First-principles data

| crystal | symmetry | case | functional | remark | result |
|---|---|---|---|---|---|
| Pd$_3$Te$_2$Se$_2$ | Cm | - | vdW-DF-cx | - | DOS within ~0.4 eV of E$_F$ 0.436 states/eV per atom |
| Sc$_4$Sb$_2$PS | Cmmm | - | LAK | - | DOS within ~0.4 eV of E$_F$ 0.316 states/eV per atom |
| LiSr$_3$IrO$_6$ | R-3c | Fe$_{\mathrm{Ir}}$ defect, 1 in 4 | r²SCAN+rVV10 | - | DOS within ~0.4 eV of E$_F$ 0.274 states/eV per atom; spin polarization P close to the Fermi level -95.83 %; net μ$_{spin}$ per cell 9 μB; highest spin moment of any atom 2.427 μB |
| HfTi4Zn5 | P4/mmm | - | DFT-r2SCAN | - | DOS within ~0.4 eV of E$_F$ 0.601 states/eV per atom |
| Ti4GaSiC2 | P-6m2 | Cd substituting for Ga, 1 in 4 | WC | - | DOS within ~0.4 eV of E$_F$ 0.406 states/eV per atom |
| La$_4$GaSn$_3$ | Pmm2 | Pb$_{\mathrm{Ga}}$ defect, 1 in 4 | r²SCAN+SOC | - | DOS within ~0.4 eV of E$_F$ 0.756 states/eV per atom |
| SrCu2Al3 | Cmcm | - | DFT-r2SCAN | - | DOS within ~0.4 eV of E$_F$ 0.217 states/eV per atom |
| NbW$_3$Se$_6$Te$_2$ | Pm | Ta$_{\mathrm{W}}$ defect (site 1 of 3), 1 in 6 | vdW-DF-cx | - | DOS within ~0.4 eV of E$_F$ 0.469 states/eV per atom |
| Sn$_3$Ge$_7$Si$_2$ | P3m1 | neutral Ge$_{\mathrm{Sn}}$ defect (next to 1 Si and 3 Sn), 36-atom cell | DFT-PBEsol | doubtful | DOS within ~0.4 eV of E$_F$ 0.165 states/eV per atom |
| indium(III) telluride | C2/m | - | rev-vdW-DF2 | - | DOS within ~0.4 eV of E$_F$ 0.394 states/eV per atom |
| Rh2InP | Pmmn | - | optPBE-vdW | - | DOS within ~0.4 eV of E$_F$ 0.334 states/eV per atom |
| TaSn$_3$S$_8$ | C2/m | - | rVV10 | - | DOS within ~0.4 eV of E$_F$ 0.210 states/eV per atom |
| TaMoC$_2$ | P2 | - | OFR2 | - | DOS within ~0.4 eV of E$_F$ 0.596 states/eV per atom |
| Sc$_3$NiAu$_2$ | P-3m1 | - | DFT-PBEsol | - | DOS within ~0.4 eV of E$_F$ 0.782 states/eV per atom; Hill-averaged shear modulus G$_H$ 37.79 GPa; Young's modulus E in the Hill approximation 102.3 GPa; elastic stiffness coefficient c$_{11}$ 172.8 GPa; elastic stiffness coefficient c$_{12}$ 95.36 GPa; elastic stiffness coefficient c$_{13}$ 88.06 GPa |
| Sr4MgZn3 | Pmm2 | Hf substituting for Sr (next to 2 Mg and 5 Zn), 1 in 16 | DFT-HSE06 | - | DOS within ~0.4 eV of E$_F$ 0.720 states/eV per atom |
| τ4-FeAl$_3$Si$_2$ | Pbcn | Ga$_{\mathrm{Si}}$ defect, 1 in 8 | DFT-HSE06 | - | DOS within ~0.4 eV of E$_F$ 0.196 states/eV per atom |
| Ca$_5$In$_2$ | C2/c | Zn$_{\mathrm{In}}$ defect, 1 in 8 | r²SCAN+SOC | - | DOS within ~0.4 eV of E$_F$ 0.619 states/eV per atom |
| Ti5C3P2 | R-3m | O substituting for C (site 1 of 2), 1 in 12 | DFT-HSE06 | - | DOS within ~0.4 eV of E$_F$ 0.302 states/eV per atom |
| MnCo$_3$Al$_4$ | P4/mmm | - | DFT-r2SCAN | doubtful | DOS within ~0.4 eV of E$_F$ 0.360 states/eV per atom; spin polarization P close to the Fermi level -16.29 %; highest spin moment of any atom 2.522 μB |
| ScAu$_4$ | C2/m | neutral V$_{\mathrm{Sc}}$ defect, 30-atom cell | r²SCAN+rVV10 | doubtful: the average over energy may be far from the value at the Fermi level itself, and can even change the other way | DOS within ~0.4 eV of E$_F$ 0.325 states/eV per atom |
| ScHfCo$_4$ | F-43m | - | DFT (LDA) | - | DOS within ~0.4 eV of E$_F$ 1.270 states/eV per atom |
| Zn2AlTe4 | P-42m | Sn substituting for Al, 1 in 4 | DFT-r2SCAN | - | DOS within ~0.4 eV of E$_F$ 0.522 states/eV per atom |
| W$_3$Mo$_3$Cr$_2$N$_8$ | P3m1 | C$_{\mathrm{N}}$ defect (site 8 of 8), 12.5% C | r²SCAN+rVV10 | - | DOS within ~0.4 eV of E$_F$ 0.440 states/eV per atom |
| Ti6Ir7Al16 | Fm-3m | - | r²SCAN+SOC | doubtful | DOS within ~0.4 eV of E$_F$ 0.505 states/eV per atom |